Computed values

free-standing (111) slab of polar orthorhombic (Pca21) Hf₀.₅Zr₀.₅O₂ with 5 cation layers, polarization along the c axis, alternating Hf/Zr layers, coverage of 6 H₂O per 45 Å² on each surface by r2SCAN on r2SCAN+rVV10 geometries (remark: not checked against measurements; some molecules are loosely bound and turn easily; sensitive to the arrangement of H) → vacuum level of the positively polarized surface relative to the negatively polarized surface -2.76 eV
free-standing (001) slab of polar orthorhombic (Pca21) ZrO₂ with 6 cation layers, bulk P ∥ c, 1×2 cell, 2 × [OH⁻(ads) on the +P face, H⁺(ads) on the −P face] per 53 Å² cell by r2SCAN on r2SCAN+rVV10 geometries (remark: not checked against measurements; sensitive to the arrangement of H) → vacuum level of the positively polarized surface relative to the negatively polarized surface 0.90 eV
free-standing (001) slab of polar orthorhombic (Pca21) HfO₂ with 8 cation layers, P ∥ c, OH⁻(ads) on the P+ face and H⁺(ads) on the P− face, 1 of each per 26 Å² cell by r2SCAN on r2SCAN+rVV10 geometries (remark: not checked against measurements; sensitive to the arrangement of H) → vacuum level of the positively polarized surface relative to the negatively polarized surface 0.28 eV